Computed values

[DFT (r2SCAN)] Mg2MnPd5(041) surface [Pbam, orthorhombic]: r2SCAN molecular adsorption energy of H2S = -0.43 eV
[the study of a defect in HSE06 (with r2SCAN's lattice and size correction)] SiO2 [Cm], Al on Si's site: defect acceptor charge transition level (CTL) relative to E_V from the HSE06 hybrid functional = 1.66 eV, depth of the deepest CTL from the closest band edge (HSE06 hybrid functional) = 1.66 eV
[RPBE] Fe5SiB2 [I4/mcm], (001) surface (remark: on (001), next to Fe): dissociative adsorption barrier of gas-phase H2 (RPBE) = 0.20 eV, E_TS for H2 dissociation in RPBE = 0.20 eV, DFT-RPBE energy of side-by-side H2 dissociation products = -0.41 eV
[DFT (r2SCAN)] CdZn7S8 [F-43m], (110) surface: surface formation energy = 0.52 J m⁻²
[DFT (r2SCAN)] Mg4ZrTi5O16 [Cm], (010) surface: surface formation energy = 1.33 J m⁻²
[DFT (r2SCAN)] NdHfSbO6 [P312, trigonal]: D_calc = 7.10 g cm⁻³, decomposition energy ΔE_d (compound minus competing phases) = 54 meV/atom
[DFT (PBEsol)] BaPd3Cu2 [P6/mmm]: ΔE_f = -0.34 eV atom⁻¹
[r2SCAN+rVV10] Lu2MgTe4 [Fd-3m], (111) surface: surface formation energy = 0.67 J m⁻²
[DFT (r2SCAN)] BaSrTi2O6(100) surface [I4mm, tetragonal]: electron affinity E_ea calculated with a semilocal XC functional = 3.97 eV, semilocal ionization energy = 6.22 eV
[DFT (r2SCAN)] Ta4GaC2(130) surface [Cmcm, orthorhombic], slab: large: E_ad of H using r²SCAN = -1.21 eV
[r2SCAN+U] Sr16MnV7O32 [C2/m, monoclinic]: mean atomic volume = 13.2 Å³ per atom
[DFT (r2SCAN)] Li4IrO4 [I4/m, tetragonal]: computed VBM–CBM gap = 1.26 eV
[DFT (r2SCAN)] Sr3B2S6 [C2/c, monoclinic]: computed VBM–CBM gap = 2.68 eV
[DFT (r2SCAN)] Hf3GaN [Cmcm, orthorhombic]: D_calc = 12.63 g cm⁻³, decomposition energy ΔE_d (compound minus competing phases) = -48 meV/atom, cohesive energy = 6.53 eV atom⁻¹, density of states at the Fermi level = 0.47 per eV per atom
[r2SCAN+rVV10] KSnO2 [P-1, triclinic]: bulk modulus B_0 = 39 GPa
[r2SCAN+rVV10] Cu2GeTe2S [Imm2]: ΔE_f = -0.16 eV atom⁻¹
[hybrid DFT (HSE06)] Zn2GeS4 [I-42m, tetragonal]: computed smallest valence-to-conduction band separation at the same k-point = 3.60 eV, computed band gap with SOC = 3.58 eV, D_calc = 3.63 g cm⁻³, decomposition energy ΔE_d (compound minus competing phases) = 17 meV/atom
[DFT (r2SCAN)] PtSi64 [R-3m, rhombohedral], O_i defect (remark: with the framework broken): binding energy E_b of one inserted O atom = 2.96 eV
[DFT (r2SCAN)] Ta4Sn [C2/m, monoclinic]: rigidity modulus = 55 GPa, modulus of elasticity = 149 GPa
[hybrid DFT (HSE06)] Bi2SeS2 [R-3m, rhombohedral]: computed VBM–CBM gap = 1.51 eV
[hybrid DFT (HSE06)] BaIn2Te2S2 [Cccm]: computed smallest valence-to-conduction band separation at the same k-point = 2.73 eV, computed band gap with SOC = 2.40 eV
[hybrid DFT (HSE06)] LiBaP [P63/mmc, hexagonal]: computed smallest valence-to-conduction band separation at the same k-point = 1.68 eV, D_calc = 3.82 g cm⁻³, decomposition energy ΔE_d (compound minus competing phases) = -41 meV/atom
[r2SCAN+rVV10] ScSiTe3(001) surface [P21/m, monoclinic]: surface formation energy = 0.15 J m⁻²
[r2SCAN+rVV10] AuSn2 [Pa-3, cubic]: ΔE_f = -0.07 eV atom⁻¹ [experiment: AuSn2 (ε, orthorhombic, Pbca): formation enthalpy = -42.5 kJ/mol]
[r2SCAN+rVV10] KGaGeSe4 [Pnnm]: elongation of the equilibrium crystal habit = 2.811, flatness of the equilibrium crystal habit = 1.02, proportion of the equilibrium particle surface occupied by the dominant facet type = 57 %, weighted surface energy of the Wulff shape = 0.28 J m⁻², formation energy of a 5-nanometer particle = -0.722 eV atom⁻¹, sphericity Ψ of the equilibrium particle shape = 0.81
[DFT (r2SCAN)] La3Pt4Zn7(123) surface [Immm, orthorhombic]: vacuum work function = 3.42 eV
[hybrid DFT (HSE06)] MnOCl [P21/m, monoclinic]: computed smallest valence-to-conduction band separation at the same k-point = 2.37 eV
[r2SCAN+U] CaCo2O4 [Pmmn, orthorhombic]: bulk modulus B_0 = 164 GPa
[DFT (r2SCAN)] Ca4ReN4(221) surface [P-1, triclinic]: ionization potential (IP) = 2.67 eV
[DFT (LDA)] LaPt3S4 [Pm-3n, cubic]: mean atomic volume = 18.1 Å³ per atom
[DFT (r2SCAN)] Cd2UO5 [C2/c]: mean atomic volume = 14.6 Å³ per atom
[DFT (r2SCAN)] Ti2Co3Sn(10-11) surface [P-3m1, trigonal]: vacuum work function = 3.31 eV